Computed values

According to r²SCAN, InCu2Pd (space group P4/mmm, tetragonal) has a C13 of 124.4 GPa, a C33 of 158.0 GPa, a C44 of 68.05 GPa, a Voigt-Reuss-Hill Poisson ratio ν_VRH of 0.357, a polycrystalline P-wave velocity of 4.491 km/s and a transverse acoustic velocity vT in polycrystalline form of 2.119 km/s.
At the PBEsol level, Al2Ga3TlP6 (space group P3m1, trigonal) shows a C13 of 38.48 GPa, a C33 of 171.5 GPa, a C44 of 35.18 GPa, a Voigt-Reuss-Hill Poisson ratio ν_VRH of 0.267, a polycrystalline P-wave velocity of 5.680 km/s and a transverse acoustic velocity vT in polycrystalline form of 3.201 km/s.